DFT results

With GGA-PBEsol, we obtain for ordered Al$_{0.5}$In$_{0.5}$P (P$\bar{4}$m2) a highest zone-centre vibration of the computed cell of 412.2 cm⁻¹ and an energy of mixing from InP and AlP in the F-43m structure of 10.75 meV/atom.

Calculations on SrClF (strontium fluorochloride) (F$\bar{4}$3m) with GGA-PBEsol yield a highest zone-centre vibration of the computed cell of 242.6 cm⁻¹.

With GGA-PBEsol, we obtain for rock-salt CaTe (Fm-3m) a highest zone-centre vibration of the computed cell of 172.3 cm⁻¹, a Poisson's ratio (Hill average) of 0.241, a longitudinal speed of sound in a polycrystal of 4.087 km/s, a transverse speed of sound in a polycrystal of 2.386 km/s and an elastic Debye temperature of 250.1 K.

With GGA-PBEsol, we obtain for Ag (silver) a highest zone-centre vibration of the computed cell of 175.8 cm⁻¹, a Poisson's ratio (Hill average) of 0.364, a longitudinal speed of sound in a polycrystal of 3.933 km/s, a transverse speed of sound in a polycrystal of 1.817 km/s and an elastic Debye temperature of 238.8 K. Measurements on it find a Poisson's ratio of 0.37 (fcc, annealed), a longitudinal speed of sound of 3700 m/s (298 K, approximate typical value), a transverse speed of sound of 1.61 km/s (isotropic) and a Debye temperature of 226 K (from elastic constants, T to 0 K).

Calculations on ordered HgTe$_{0.75}$Se$_{0.25}$ (P$\bar{4}$3m) with PET-OMAD-S (machine-learned potential) yield a highest zone-centre vibration of the computed cell of 148.7 cm⁻¹ and an energy of mixing from HgTe and HgSe in the F-43m structure of 6.637 meV/atom.

With GGA-PBEsol, we obtain for Sr$_4$Cl$_7$F (P$\bar{4}$3m) a highest zone-centre vibration of the computed cell of 218.8 cm⁻¹.

With GGA-PBEsol, we obtain for Li$_2$Zn$_2$PN (P$\bar{4}$m2) a highest zone-centre vibration of the computed cell of 493.5 cm⁻¹.